Simulation summary

When tetragonal-phase ZrO2 (P42/nmc) with substitutional nitrogen on 3.12% of the anion sublattice and 1.56% of oxygen sites left empty as compensating vacancies (sharing the in-plane lattice of the polar phase's (111) film at 0% biaxial strain, in the orientation where its own energy is lowest, Zr32O61N2 computational cell) is calculated with r2SCAN+rVV10 (remark: not checked against measurements), the shortest edge length of the pseudo-cubic unit cell is 5.092 Å, the length of the middle pseudocubic axis is 5.094 Å and the longest pseudocubic lattice constant is 5.189 Å.
When Hf(MeCp)2Me(OMe) adsorbed on hydroxylated monoclinic HfO2(-111), with 2.3 terminal OH and 2.3 bridging OH per nm² (0.76 intact molecules per nm²) is calculated with rev-vdW-DF2//r2SCAN+rVV10 (remark: not checked against measurements), the adsorption energy, defined as E(adsorbate/surface) − E(surface) − E(free adsorbate) is -1.09 eV.
When the initial uptake of tricarbonyl(2,3-dimethylbutadiene)ruthenium with no inhibitor on wurtzite CoO(0001) with 5.7 bridging OH per nm² (a model of cobalt's native oxide) versus methylated amorphous SiO2 (a model of SiOCH), with 2.8 Si-CH3 and 1.4 OH per nm² (P_prec = 10 Pa) is calculated with transition-state theory on optB88-vdW//r2SCAN+rVV10 (no better than guessing on published processes) (remark: r2SCAN+rVV10 missed its lab check on sticking probabilities; first steps on ideal surfaces, not a film's selectivity; one patch of a glass that a learned potential made; the limits are for a further step that takes 1 s or no time; the slab may have a lower form; this approach missed its lab check on selectivity; this method nearly closes the oxide's gap; uptake on SiOCH may be too low; uptake on oxidised Co may be too low), the lower limit of log10 of the uptake rate on oxidised Co over that on SiOCH at 250 °C is 0.3, the lower limit of log10 of the uptake rate on oxidised Co over that on SiOCH at 350 °C is 0.4, the upper bound on log10(rox-Co/r_SiOCH) at 250 °C is 2.2 and the upper bound on log10(rox-Co/r_SiOCH) at 350 °C is 2.9.
We ran DFT-PBEsol on Cu at the Mo(110)/TaN(0001) coincidence interface with Ta-terminated WC-type TaN (areal solute density 1/1.05 nm⁻², commensurate 15:14 surface cells, θ = 0.4°, ε(TaN) = 1.4%, -0.7%) (remark: the same calculation in r2SCAN missed its lab check; an idealized interface, with no sites tried inside the TaN) and found that its solute-induced change in the work of separation per solute atom in the Rice-Wang model, solute on the TaN side after fracture (negative = embrittling) is -0.70 eV.
When the reaction Si-N + H2O → Si-OH + H-N of one molecule with one Si-N bond in silicon-rich amorphous SiN:H containing 13 at.% hydrogen (modeled as Si52N56H16) (one typical bond, r = 1.71 Å, θ(Si–N–Si) = 105°/117° to it, nearest neighbors of attacked Si: 4 N, of leaving N: 3 Si) is calculated with r2SCAN+rVV10 (remark: the glass is a bond-switching model; the attacked bond doesn't fully break), the ΔE_ZPE at the TS (vs. free gas + empty glass) is 0.00 eV.
When the band of the antisymmetric C-H stretch of CH3 bonded to O (4 modes per cell) at the reacting site after the step O-H* + SiPh(OMe)3 → O-SiPh(OMe)2* + MeOH on amorphous SiO2 with 4.1 OH per nm² (1.5 nm² cell) is calculated with DFT-PBEsol (remark: not checked against measurements; one small patch, and a learned potential made the glass; the product may have lower forms; rough, from few k-points), the IR intensity per cell summed over both in-plane directions is 42 km/mol.
We ran r2SCAN+rVV10 + transition-state theory with a kT/h prefactor on a regular Si-O bond near the interface of SiO2 on Si(001) (0.7 Å into the amorphous SiO2 from interface 1, total charge 0, reaction: among the atoms of Si-O + H2, a step that breaks H-H and forms Si-H and O-H) (remark: one path at one site in one model; a more direct path may be much lower; not checked against measurements) and found that its log10(kf/s⁻¹) with zero-point energy correction at 125 °C is -16.4, its log10(kf/s⁻¹) with zero-point energy correction at 400 °C is -4.2, its log10(k_reverse [s⁻¹]) at 125 °C, incl. ZPE is 7.4 and its log10(k_reverse [s⁻¹]) at 400 °C, incl. ZPE is 9.9.
When ZnEt2 adsorbed on bare CoSi2(111), ending in a Si-Co-Si trilayer (coverage 0.91 per nm², reacted: split into ZnC2H5 (on Co and Si) and C2H5 (on Si), 1 Zn-C bond opened) is calculated with rev-vdW-DF2 (remark: not checked against measurements), the E_ads for reactive adsorption from the gas phase (negative if exothermic) is -2.35 eV.
We ran vdW-DF2 on pyrrole adsorbed on bare Ir(111) (0.98 intact molecules per nm²) and found that its shortest C_ads–Ir_surf bond distance is 2.18 Å.
We ran r2SCAN-D4//ωB97X-D3(BJ) on the gas-phase oxidative addition Ir(EtCp) + NH3 → IrH(EtCp)(NH2) (remark: the same calculation in ωB97M-V missed its lab check on activation energies; strong spin-orbit coupling is left out) and found that its 298 K activation enthalpy for the triplet channel measured from the separated-reactant asymptote is -89.2 kJ mol⁻¹.
We ran DFT-r2SCAN on the Σ59 (553)[1-10] symmetric tilt grain boundary in rock-salt ZrN and found that its radius of the largest empty sphere, measured to the nearest atom center is 2.37 Å.
When atomic O adsorbed on fluorinated rutile SnO2(110), with 4.7 terminal F and 4.7 bridging F per nm² (θ = 0.78 nm⁻²) is calculated with RPBE-D3//r2SCAN+rVV10 (remark: not checked against measurements; depends on the slab's thickness), the adsorption energy, defined as E(adsorbate/surface) − E(surface) − E(free adsorbate) is -0.35 eV and the adsorption energy E_ads, with ½ E(O2) as the adsorbate reference is 2.54 eV.
We ran G₀W₀@r2SCAN + r2SCAN+rVV10 relaxation energies on Sn on Hf's site in 1T-HfS2 (space group P-3m1) (remark: a charge may not be stable; not converged with the cell's size; not checked against measurements) and found that its (0/1-) defect level above the top of the valence band is 1.65 eV.
When a pair of neutral Zr and Sn atoms in vacuum (lowest electronic state found, unrestricted calculation) is calculated with scalar-relativistic Hartree-Fock (remark: unlike r2SCAN's), the 2M_S at R = 0.4 Å is 4, the 2M_S at R = 0.45 Å is 4 and the 2M_S at R = 2.2 Å is 4.
When the reaction HF* → F* + H* on Rh(111) precovered with 13.9 F per nm² (1.01 nm² cell) is calculated with harmonic transition-state theory on optB88-vdW//rev-vdW-DF2 (remark: the same calculation in rev-vdW-DF2 missed its lab check on clean surfaces' barriers; an adsorbed state may be short-lived; the reactant is unbound in this method, so this means little), the log10 k_fwd (s⁻¹) at 200 °C is -10.0, the log10 k_fwd (s⁻¹) at 300 °C is -6.0 and the log10 k_fwd (s⁻¹) at 400 °C is -3.2.
We ran rev-vdW-DF2 on an ordered monolayer of the thiol C4H10S (R-SH → RS* + ½ H2, R = butyl) on Mo(110) (clean surface) (Γ = 3.58 molecules nm⁻², 1/cell) and found that its number of gauche defects in the tails is 0 per cell, its average number of bonds formed with the substrate is 3 per molecule and its average S–Mo bond length (molecule–surface) is 2.47 Å.
We ran HSE06 on r2SCAN geometries (VASP) on arsenic occupying the carbon site at a fault with the (4,1) stacking sequence on the (0001) plane of carborundum (space group P63mc, No. 186) (4H polytype, Zhdanov notation read toward the Si face, charge state +1, relative to its bulk h site on the lower-energy side of the polar fault) (remark: not checked against measurements; uncertain by about 0.005 eV from the potential step across the fault) and found that its site energy at 0.3 Å from the fault center toward the anion face (cubic stacking) is 0.103 eV, its site energy ΔE in a cubic stacking environment, 2.2 Å from the centre of the planar defect towards the cation-terminated face is 0.168 eV and its site energy at 2.8 Å from the fault center toward the anion face (cubic stacking) is -0.006 eV.
We ran ωB97X-D3(BJ) on the gas-phase oxidative addition CoCl2 + NH3 → CoH(NH2)Cl2 (remark: a species has a lower, rearranged form; a species is a high-lying doublet, not what would really form) and found that its S(products) − S(reactants) at 298 K and 1 bar is -129.3 J/(mol K) and its zero-point energy correction to the reaction enthalpy is -3.8 kJ mol⁻¹.
When Pd(H2O)4²⁺ (aq) (sq. planar, 2S + 1 = 1) is calculated with B3LYP-D4/C-PCM with no outer waters, the bond distance d(O–H) for the H with the most positive atomic charge is 0.976 Å, the zero-point vibrational energy is 270.7 kJ mol⁻¹, the Pd–L sym. str. harmonic freq. is 446 1/cm and the co-ordination number of the palladium centre is 4.
When an N atom (bonded to 2 C and Si; one of 2 alike) of gaseous bis(dimethylamino)silane (SiH2(NMe2)2) (gas phase, single molecule) is calculated with HSE06 ΔSCF on r2SCAN+rVV10 geometries, the N 1s core ionization energy (vacuum-level reference, calibrated using one measured peak) is 404.03 eV and the ΔEB(N 1s) relative to N bound to 3 H in NH3(g) is -1.49 eV.
When the reaction H2O(g) → OH* + H* (dissociative adsorption) at neighbouring atoms of two dimers in one row (bare Ge and bare Ge) on clean Ge(001)-(2×1) (surface supercell of 2.56 nm²) is calculated with RPBE//r2SCAN+rVV10 (remark: r2SCAN+rVV10 missed its lab check on barriers), the activation energy from the adsorbed state is 0.86 eV, the apparent activation energy (TS relative to the separated reactants) is 0.67 eV and the Ea,rev is 1.10 eV.
We ran DFT-PBEsol on wurtzite AlN with Ca on 16.7% of the cation sites and Ge on 16.7% of the cation sites (stress-free, one quasi-random Al32Ca8Ge8N48 cell) (remark: the same calculation in r2SCAN+rVV10 missed its lab check) and found that its ε∞ perpendicular to c is 5.13 and its electronic contribution-only relative permittivity ε∞,33, 3 ∥ c is 5.29.
When Si diffusion along the Σ9 (221)[1-10] STGB in fcc Cu is calculated with RPBE (remark: the same calculation in r2SCAN missed its lab check), the total activation energy for diffusion along [1-10] is 0.94 eV, the total activation energy for diffusion along [11-4] is 1.23 eV, the minimum activation energy over directions, referenced to bulk diffusion is -0.62 eV and the activation energy in the easiest direction minus the bulk value, plus the segregation energy is -0.82 eV.
We ran rev-vdW-DF2 on CH3CH(CH2)NC(CH2)NC(CH3)CH3 adsorbed on the Ni/Si termination of NiSi(111) (remark: the surface itself rearranges) and found that its sum of net atomic Bader charges over the adsorbate is -2.46 e, its work function change upon adsorption at one adsorbate per 1.54 nm² is -0.76 eV and its highest adsorbate normal-mode frequency (harmonic approximation) is 3119 1/cm.
When a Zn atom (bonded to 4 O; 2.72 Å from the defect) at an O vacancy (charge 0; the missing O was bonded to 2 In and 2 Zn; nearest metals Zn at 1.6 Å, In at 2.0 Å, Zn at 2.2 Å, In at 2.6 Å and Zn at 2.7 Å) in In-Zn-O in the amorphous phase (In:Zn at. ratio 1:3) is calculated with LAK on r2SCAN geometries (remark: such values missed their lab check; a learned potential made the glass; it may ionize in a larger cell), the C_Q (e²qQ/h) of ⁶⁷Zn is -22.6 MHz.
We ran DFT-PBEsol on the tetragonal (P42/nmc) phase of HfO2 doped with La on 6.25% of cation sites, with 1.56% of the O sites vacant for charge compensation (Hf30La2O63 SQS supercell, one configuration, matched to the polar phase's (111) plane at -3% biaxial strain, own lowest-energy orientation) (remark: not checked against measurements; the tetragonal cell is distorted, and is tetragonal only on average) and found that its average high-frequency dielectric constant ε∞ is 5.14.
When the reaction RuCp2 → C10H9Ru* + H* (by C-H scission; RuCp2 = bis(cyclopentadienyl)ruthenium) at a full inhibitor layer of bis(dimethylamino)dimethylsilane (bound by SiMe2(NMe2)2 → SiC6H17N2* + ½ H2; 1.9 per nm²) on bare (0001) face of ruthenium (supercell area of 1.57 nm²) is calculated with rev-vdW-DF2//r2SCAN+rVV10 (remark: not checked against measurements; the inhibitors move aside, over an unknown barrier), the adsorbed-product state energy with respect to the isolated reactants is 0.26 eV.
We ran DFT-r2SCAN on Pd substituting for Ag at the unstable stacking fault for 1/6[11-2] slip on (111) in metallic silver (space group Fm-3m, No. 225) and found that its Q_Bader(Pd), site nearest the fault plane is -0.24 e, its nearest-neighbour distance of Pd at the site closest to the fault plane is 2.815 Å, its palladium Bader net charge away from the fault (bulk-like site) is -0.24 e, its dNN(Pd) far from the fault is 2.881 Å and its relaxation volume at a bulk-like site far from the fault plane is -3.0 Å3.
We ran DD-PBE0 on the Cl_O defect in a-In-Ga-Zn-O with a cation ratio of In:Ga:Zn = 1:1:2 (fourfold O site in the pristine host, with Ga at 1.90 Å, Zn at 2.08 and 2.25 Å, and In at 2.09 Å) (remark: a learned potential made the glass; not checked against measurements; one site in one model; includes a lasting rearrangement of the glass) and found that its (1+/1-) defect level below the bottom of the conduction band is -0.13 eV.
When Si–O bond cleavage in Si(OH)3-OSiH3 (a cluster model of SiO2) by HF in aqueous solution (associative attack at 1 molar etchant, with 3 more water molecules included explicitly) is calculated with r2SCAN-D4/SMD//B3LYP-D4 (remark: this method missed its lab check), the Gibbs free energy of activation ΔG‡ at 25 °C for the greatest climb from the reactants or any previously reached minimum is 49.1 kJ mol⁻¹ and the log10(k_Eyring/s⁻¹) per bond at 25 °C with 1 mol/L etchant is 4.2.
When the fourth intermediate in the aqueous cleavage of the Ge-Sn bond of GeF3-SnH3 (a cluster model of GeSn) by F⁻ (3 further explicit waters, etchant at 1 mol/L, associative path; at this point: with the bond broken and a new group on the center) is calculated with B3LYP-D4/C-PCM, the Ge-Sn bond distance (bond to the leaving group) is 4.854 Å.
When the reaction NH3* + O* → NH2* + OH* on Si-terminated hexagonal MoSi2(10-11) is calculated with RPBE//rev-vdW-DF2 (remark: a lower minimum lies just before the saddle), the Ea relative to separately adsorbed reactants is 0.17 eV.